Simulation summary

Formula	System	Method	Remark	Result
reaction of [Cu(H₂O)₆]²⁺ with C₃H₂O₄²⁻ in water to give [Cu(C₃H₂O₄)(H₂O)₃] and 3 H₂O	ligand, in any protonation state: malonate	PBE0-D3(BJ)/SMD//B3LYP-D4 with 12 explicit outer waters	the same calculation in ωB97M-V/SMD missed its lab check; the method's mean absolute error on like measurements is 2.2 log units	log10 of the stability constant at 25 °C 11.7
the reaction Al(C2H5)* → Al* + C2H5* on Al/Ir-terminated IrAl(110)	-	optB88-vdW//rev-vdW-DF2	the same calculation in rev-vdW-DF2 missed its lab check; a much lower path may exist	activation energy from the adsorbed reactant 1.55 eV